Simulation summary

We ran r2SCAN+U on W3Mo2F15 in R-3m and found that its density ρ is 4.88 g/cm^3 and its ΔE vs. competing phases is 10 meV/atom.
When LiIn3I6 in Fm-3m is calculated with r2SCAN+rVV10, the density ρ is 4.92 g/cm^3, the ΔE vs. competing phases is 116 meV/atom and the E_coh is 2.44 eV/atom.
When BaMo2O4 in P2_1/m is calculated with r2SCAN+U, the density ρ is 5.99 g/cm^3 and the ΔE vs. competing phases is 42 meV/atom.
When InVF3 in Pm-3m is calculated with r2SCAN+U, the density ρ is 5.04 g/cm^3 and the ΔE vs. competing phases is 61 meV/atom.
When Na2BaSnS4 in Fddd is calculated with GGA-PBE, the density ρ is 3.27 g/cm^3, the ΔE vs. competing phases is -6 meV/atom and the E_coh is 3.62 eV/atom. In the lab, Na2BaSnS4 (tetragonal, I-42d) shows a density of 3.498 g/cm³ (single crystal, calculated from X-ray cell).
We ran r2SCAN+rVV10 on In2ZrBr6 in Fm-3m and found that its density ρ is 4.68 g/cm^3, its ΔE vs. competing phases is 15 meV/atom and its E_coh is 3.46 eV/atom.
We ran r2SCAN+U+rVV10 on MoCl2 (molybdenum(II) chloride) in C2/m and found that its density ρ is 3.50 g/cm^3. In the lab, MoCl2 (Cmce) shows a density of 3.714 g/cm³ (298 K).
We ran r2SCAN meta-GGA on V3Os4Si in Im-3m and found that its density ρ is 14.63 g/cm^3, its ΔE vs. competing phases is 43 meV/atom, its E_coh is 6.74 eV/atom and its DOS(EF) is 0.69 per eV per atom.
We ran r2SCAN+rVV10 on CaPb2UO6 in P2_1/c and found that its density ρ is 8.53 g/cm^3, its ΔE vs. competing phases is 61 meV/atom and its E_coh is 5.71 eV/atom.
We ran r2SCAN meta-GGA on Y2Co2Ga in Immm (NM calculation) and found that its density ρ is 6.70 g/cm^3, its E_coh is 4.37 eV/atom and its DOS(EF) is 0.897 per eV per atom.
When La8CoO in P-3m1 is calculated with r2SCAN meta-GGA, the density ρ is 6.08 g/cm^3, the ΔE vs. competing phases is 73 meV/atom, the E_coh is 4.47 eV/atom and the DOS(EF) is 0.89 per eV per atom.
We ran r2SCAN meta-GGA on LaGdAu in Pnma and found that its density ρ is 9.47 g/cm^3, its ΔE vs. competing phases is 11 meV/atom, its E_coh is 4.40 eV/atom and its DOS(EF) is 0.77 per eV per atom.